Calculated properties

Formula & System & Method & Remark & Adsorption energy (negative if bound) [eV] \\
\hline
AsH3 adsorbed on the hydroxylated monoclinic HfO2 (001) surface (7.6 bridging OH/nm²) & associative (non-dissociative) adsorption at 0.95 nm⁻² & ωB97M-V//r2SCAN+rVV10 & not checked against measurements & -0.50 \\